Calculated properties

| formula | space group | case | theory | remark | E_surf [J/m2] |
|---|---|---|---|---|---|
| ScVFe2 (110) surface | P4/mmm | d_slab = 8.2 Å | WC | doubtful: it includes the strain energy of another functional's geometry | 2.42 |
| ScInAlN3 (010) surface | C2/c | d_slab = 4.7 Å | LDA | doubtful: it includes the strain energy of another functional's geometry | 2.55 |